WMoS3Se, sheet, +1% uniaxial strain in its plane, at right angles to a shortest lattice vector by hybrid DFT (HSE06) (remark: without LO-TO splitting) -> highest optical phonon frequency at Γ 459 cm⁻¹
orthorhombic Fe₃Mn₁₃ (Amm2), +2.4% (100) biaxial strain by hybrid DFT (HSE06) (remark: doubtful: the run may have ended in a false, metastable or unconverged electronic or spin state) -> electronic density of states near the Fermi level (within about 0.4 eV) 0.351 states/eV per atom, spin polarization around the Fermi energy -36.66 %, maximum spin magnetic moment on a single atom 3.575 Bohr magnetons
monoclinic CrCu₂Na₂Te₄ (C2/m) by hybrid DFT (HSE06) -> theoretical band gap Eg 0.0 eV
tetragonal AgCo₆Ni (P4/mmm), pressure: 3 GPa by DFT (r2SCAN) -> volume per atom 11 A^3/atom
Mo3Au (Pm-3n) by hybrid DFT (HSE06) -> formation energy per atom 0.3 eV per atom
UIr2Si2 (I4/mmm) by DFT-PBEsol -> bulk modulus K 210 GPa
Y4CuZn (P4/mmm) by DFT (r2SCAN) -> formation energy per atom -0.2 eV per atom
trigonal Zr₃TiS₄Se₄ (P3m1) by vdW-DF -> theoretical band gap Eg 0.3 eV
Sn5Se2I6 (C2/m) by r²SCAN+rVV10 -> first-shell ⟨d⟩ at the Sn site 2.955 Å
cubic SiP₂ (Pa-3), at the lattice parameters of GeP₂ by SevenNet-0 (machine-learned potential) -> longitudinal sound velocity vl (polycrystalline) 5.923 km s⁻¹, isotropic aggregate VS 3.404 km s⁻¹, Debye temperature (elastic) 428.7 K
tetragonal In₂AgMnTe₄ (I-42m) by DFT (LDA) -> net magnetic moment μ 0.5 μB per atom
hexagonal Al₃Ni₂RhHf₃ (P-62m) by DFT (r2SCAN) -> elastic constant C33 183.3 GPa, elastic constant C44 105.5 GPa, Poisson's ratio (Hill) 0.322, longitudinal sound velocity vl (polycrystalline) 5.052 km s⁻¹, isotropic aggregate VS 2.591 km s⁻¹, Debye temperature (elastic) 343.0 K